amorphous InGaZnO4 of low density (5.24 g/cm³), O atom (neighbours Ga at 1.84 Å (which has 3 O), Ga at 1.88 Å (4 O), Zn at 2.06 Å (4 O); 2.85 Å from the defect) at an O vacancy (charge +1; the missing O was bonded to 1 Ga and 2 Zn; nearest metals Ga at 1.8 Å, Zn at 2.0 Å, Zn at 2.2 Å, Zn at 3.0 Å and Ga at 3.6 Å) | LAK on r2SCAN geometries (remark: not checked against measurements; a learned potential made the glass; this form is never the stable one in HSE06) | isotropic ¹⁷O hyperfine coupling -58.2 MHz | principal ¹⁷O hyperfine value (smallest in size) -51.8 MHz | principal ¹⁷O hyperfine value (middle in size) -51.9 MHz | principal ¹⁷O hyperfine value (largest in size) -70.8 MHz
Si(001) 2×1 surface with the first layer replaced by Ge, without co-adsorbates, reaction Si2H5* → SiH2* + SiH3* (decomposition of an adsorbed fragment; the group's SiH3 moves to a surface Ge atom that is three or more bonds from its site, and its Si atom bonds to a surface Ge atom that is two bonds from its site) at the two atoms of one dimer (Ge-Si2H5 and Ge-H), A = 2.36 nm² per surface cell | transition-state theory on HSE06-D3(BJ)//r2SCAN+rVV10 (remark: r2SCAN+rVV10 missed its lab check on barriers; a lower path may exist; a state with two lone dangling bonds may have a lower, spin-polarized form) | log10 of the rate constant of crossing the barrier in s⁻¹ (400 °C) -5.0 | log10 of the rate constant of crossing the barrier in s⁻¹ (600 °C) -0.9 | log10 of the rate constant of crossing the barrier in s⁻¹ (800 °C) 1.6 | log10 of the rate constant of crossing the barrier in s⁻¹ (1000 °C) 3.3
gas-phase unimolecular decomposition of the Mo(CO)5(PH3) cation to the Mo(CO)5 cation and neutral PH3 | ωB97M-V//ωB97X-D3(BJ) (remark: not checked against measurements; far from the other functionals) | dissociation energy at 0 K 1.75 eV
a (001) superlattice of rock-salt MgO and BeO, 2 and 1 cation planes in turn, stress-free | DFT-LDA (remark: not checked against measurements; the rock-salt cell is probably only metastable; functionals give different forms of the rock-salt cell) | energy relative to 0.667 rock-salt MgO + 0.333 wurtzite BeO 391.1 meV per formula unit